DFT results

InGaSe2 in P63mc, sheet, 2 layers by PBE+D3(BJ) → energy of cleavage 0.30 J m-2
SnGeS4 in I4_1/a, #88, isolated sheet, 2 layers by r2SCAN+D3(BJ) → energy of cleavage 0.29 J m-2
Sn3S2Se4 in R3, sheet, 2 layers by PET-OMat-S+D3(BJ) (machine-learned potential) → energy of cleavage 0.36 J m-2
ZnPS3 in C2/m, #12, isolated sheet, 2 layers by PET-OMat-S+D3(BJ) (machine-learned potential) → energy of cleavage 0.32 J m-2
Pt3S2Se4 in C2/m, #12, isolated sheet, 2 layers by PBE+D3(BJ) → energy of cleavage 0.66 J m-2
TiPBr in P3m1, #156, isolated sheet, 2 layers by r2SCAN+D3(BJ)-ATM → energy of cleavage 0.33 J m-2
As2Se3 in C2/m, #12, isolated sheet, 2 layers by PBE+D3(BJ) → energy of cleavage 0.52 J m-2
CdI2-type HfS2, isolated sheet, 2 layers by LDA → energy of cleavage 0.20 J m-2
2H-SnS2 in P-3m1, sheet, 4 layers by LDA → energy of cleavage 0.17 J m-2
Bi2Te3 in R-3m, #166, isolated sheet, 3 layers by PBE+D3(BJ) → energy of cleavage 0.46 J m-2
Mo3Se5Te in Cm, sheet, 1 layer by PET-OMAD-S+D3(BJ) (machine-learned potential) → energy of cleavage 0.89 J m-2
HfZrS4 in C2/m, #12, isolated sheet, 2 layers by PBE+D3(BJ) → energy of cleavage 0.42 J m-2
BiSb3Te6 in Cm, sheet, 1 layer by PBE+D3(BJ) → energy of cleavage 0.46 J m-2
YBi2SbS6 in Cm, sheet, 1 layer by vdW-DF-cx → energy of cleavage 0.33 J m-2
SnGeSeTe in Pm, #6, isolated sheet, 2 layers by rev-vdW-DF2 (remark: doubtful) → energy of cleavage 0.52 J m-2
CuAl2S4 in R3m, #160, isolated sheet, 1 layer by PBE+D3(BJ) → energy of cleavage 0.81 J m-2